Mo((CH3)3CN)2Cl2 adsorbed on Mo(110) precovered with 6.8 Cl per nm² (1.75 nm² cell) was studied in rev-vdW-DF2 (remark: this method missed its lab check on clean surfaces; a ligand has nearly left the adsorbed molecule), where its E<sub>ad</sub> (negative = bound) equals -1.98 eV.

CF3 adsorbed on hydroxylated anatase TiO2(001), with 4.7 terminal OH per nm² (coverage 0.78 per nm², intact) was studied in rev-vdW-DF2//r²SCAN+rVV10 (remark: not checked against measurements; a self-trapped state could be lower; the gap nearly closes, so it's sensitive to the cell and method; the real surface's reconstruction is left out; at best metastable, as a reacted form is lower in r2SCAN+rVV10; a bond of the surface opens), where its energy of adsorption, negative when adsorption is favorable equals -2.07 eV.